With r2SCAN+rVV10, we obtain for an unsupported (001) nanosheet comprising 8 cationic layers of t-Hf0.5Zr0.5O2 (P42/nmc) (orientation given in the axes of a 3.6 × 3.6 × 5.2 Å cell, Hf planes alternating with Zr planes, 2 H2O per surface, in-plane cell area 26 Å²) (remark: not checked against measurements; it may have no barrier to the lower form; sensitive to the arrangement of H; only metastable) a cation interlayer relaxation Δd_7,8 vs. bulk (counted from the higher-E_vac surface) of 0.1 %.